[hybrid DFT (HSE06)] La5B2N4O2 [P-1], chlorine atom occupying an oxygen lattice site (Cl_O), 1 of 4 replaced: D(E) averaged from about 0.4 eV below to about 0.4 eV above EF = 0.197 states/eV per atom